Calculated properties

DD-RSH-CAM gives a Pt<sub>i</sub> center in zinc-blende gallium arsenide (remark: a lower state may be missing; unreliable, as a larger cell changes the relaxation energy greatly; this method missed its lab check on levels) a mean phonon energy (electron capture at charge +1) of 22 meV.
DFT-HSE06 predicts that Au on Ge's site in zinc-blende GeSi [F-43m] (remark: unreliable, as a larger cell changes the relaxation energy greatly) has a mean phonon energy (electron capture at charge 0) of 33 meV.
DD-RSH-CAM predicts that a Gd<sub>Si</sub> center in diamond cubic silicon [Fd-3m] (remark: not converged with the cell's size; a charge may not be stable; unreliable, as a larger cell changes the relaxation energy greatly; this method missed its lab check on levels) has a mean phonon energy (hole capture at charge -1) of 24 meV.
DFT-HSE06 predicts that a Pt<sub>Ge</sub> center in diamond-cubic germanium (remark: an unsure finite-size correction; unreliable, as a larger cell changes the relaxation energy greatly; this method missed its lab check on levels) has a mean phonon energy (hole capture at charge -1) of 23 meV.
r2SCAN with HSE06 band edges predicts that a C<sub>i</sub> center in zinc-blende boron phosphide [F-43m] (remark: a lower state may be missing; unreliable, as a larger cell changes the relaxation energy greatly) has a mean phonon energy (hole capture at charge 0) of 68 meV.